{"compound": "WSi2", "system": "step along [001] on the (110) surface, C11b structure, unreconstructed, one layer high, from the vicinal (320) surface with terraces 11.3 Å wide", "method": "PBEsol", "remark": "such dipoles came out smaller than the few measured ones", "electric dipole moment of one repeat length of step (positive for work function change ΔΦ < 0) [D]": -0.396}
{"compound": "elemental iron (Fe)", "space_group": "Im-3m, cubic", "system": "Cl–vacancy complex, ferromagnetic, Cl next to 14 Fe, including the vacancy's formation, Cl taken from Cl2 gas", "method": "PBEsol on rescaled RPBE geometries", "remark": "not checked against measurements", "dissolution energy neglecting zero-point vibrations [eV]": 2.32, "ZPE-corrected solution energy (ZPE from RPBE) [eV]": 2.32}
{"compound": "solid La2(C5H4Me)4(OiPr)2", "system": "molecular crystal, space group P21/c, 2 formula units per primitive cell, hypothetical packing copied from the Y analogue", "method": "rev-vdW-DF2", "mean bond length ⟨d(La–O)⟩ [angstrom]": 2.370, "mean bond length ⟨d(La–C)⟩ [angstrom]": 2.832, "mean La···La distance of bridged pairs [angstrom]": 3.786, "shortest intermolecular carbon–hydrogen contact distance [angstrom]": 2.56, "closest intermolecular H···H contact [angstrom]": 2.18, "closest intermolecular C···C contact [angstrom]": 3.57}
{"compound": "clean (-111)-oriented monoclinic ZrO2 surface", "system": "F atom (bonded to S, and to Zr of the surface) of intact adsorbed SF6, coverage 0.75 per nm²", "method": "PBEsol ΔSCF on r2SCAN+rVV10 geometries", "remark": "not checked against measurements; less sure, as electrons probably drifted into a level that the hole pulls down", "F 1s binding energy minus that of F bonded to S in gaseous SF6 [eV]": -0.90}
{"compound": "Al(CH3)(OH)2 + H2O → Al(OH)3 + CH4 (gas-phase protonolysis)", "method": "r2SCAN-D4//ωB97X-D3(BJ)", "remark": "the same calculation in ωB97M-V missed its lab check on activation energies", "enthalpy of the singlet transition state relative to the separated reactants at 298 K [kJ mol⁻¹]": -22.6}
{"compound": "pristine (10-10) face of GaN", "system": "ordered monolayer of the carboxylic acid C13H10O2 (R-COOH → RCOO* + H*, R = biphenyl-4-yl, H* on a surface anion), 2.43 molecules per nm², 2 per cell", "method": "optB88-vdW on rev-vdW-DF2 geometries", "remark": "not checked against measurements", "average reaction energy per adsorbate (uncoated surface and gas as reference, negative = favourable) [eV]": -4.36}
{"compound": "a-Ga-Zn-O (cation ratio Ga:Zn = 5:1)", "system": "Ga atom (bonded to 4 O; 3.08 Å from the defect) at an O vacancy with one H 2.4 Å away (charge -1; as H on metal; the missing O was bonded to 3 Ga; the metals nearest to the vacant site are Ga at 1.5 Å, Ga at 1.7 Å, Ga at 2.1 Å, Ga at 3.1 Å and Zn at 3.4 Å)", "method": "r2SCAN", "remark": "not checked against measurements; a learned potential made the glass; metals trap two of the electrons; without the cell's charged background, about 0.2 eV higher per unit of positive charge; with the core hole its sign may differ", "initial-state Ga 1s binding energy relative to the average for gallium in the defect-free film [eV]": 0.11, "initial-state gallium 1s core-electron binding energy minus that of the same atom without the defect [eV]": 0.08}
{"compound": "bare TiN(100)", "system": "C atom (in C11H10Co2O5; bonded to 2 C and 2 Co) of the adsorbed product of the step CCTBA → CO* + C11H10Co2O5* (CCTBA dissociates at its Co-C bond), coverage 0.86 per nm²", "method": "r2SCAN ΔSCF on r2SCAN+rVV10 geometries", "remark": "not checked against measurements; the product may have lower forms", "initial-state part of the C 1s shift (relative to C bonded to 2 C and 2 Co in gaseous CCTBA, after adding the adsorbate-free surface's work function) [eV]": -1.64}